{"formula": "tetragonal Ba1 Ga1 Si1 Zn2", "sg": "I4mm", "xc": "PET-OMat-S (machine-learned potential)", "average volume per atom [Å^3/atom]": 21.7}
{"formula": "tetragonal PbTa2O6 (lead metatantalate)", "sg": "P4/mmm", "case": "ε_[001] = +1.5%, uniaxial", "xc": "r2SCAN", "average volume per atom [Å^3/atom]": 14.0}
{"formula": "BaLaCu2Ge2", "sg": "P4mm", "xc": "PBEsol", "average volume per atom [Å^3/atom]": 22.6}
{"formula": "orthorhombic La2 Lu1 Ni2", "sg": "Cmmm", "xc": "MACE-MPA-0 (machine-learned potential)", "average volume per atom [Å^3/atom]": 24.4}